Simulation summary

| Compound | Space group | Case | Method | Remark | Result |
|---|---|---|---|---|---|
| wurtzite AlN | P63mc | interstitial O, charge -1, spin 1/2, about Cs symmetry, nucleus: Al with 4 N at 1.91 to 1.96 Å and 1 O at 1.95 Å, 1.91 Å from the atom with the most spin, mean of 2 alike | DFT-HSE06 | this charge is never the stable one | ²⁷Al nuclear quadrupole coupling constant (NQCC) -5.45 MHz; EFG asymmetry parameter η 0.21; atomic spin population (Voronoi partitioning) -0.002 electrons; local s-channel spin population (PAW-sphere projection) -0.001 electrons; d contribution to the site's PAW-sphere spin magnetisation 0.001 electrons |
| α-aluminum oxide | R-3c | substitutional Sb impurity at the Al site (Sb_Al), charge +1, spin 1/2, about C3 symmetry, nucleus: Al with 6 O at 1.84 to 1.98 Å, 3.25 Å from the atom with the most spin, mean of 3 alike | r2SCAN on HSE06 geometries | this charge is never the stable one | ²⁷Al nuclear quadrupole coupling constant (NQCC) 2.46 MHz; atomic spin population (Voronoi partitioning) 0.000 electrons |